First-principles data

| Compound | Symmetry | System | Method | Result |
|---|---|---|---|---|
| Ga₂In₂PSbN₂ | Pm | - | DFT-HSE06 | computed VBM–CBM gap 0.00 eV |
| CaO₂ (calcium dioxide) | C2/c | +3% [010] uniaxial strain | WC | strain energy per atom 4.242 meV atom⁻¹; uniaxial stress σ (positive in tension) 3.755 GPa |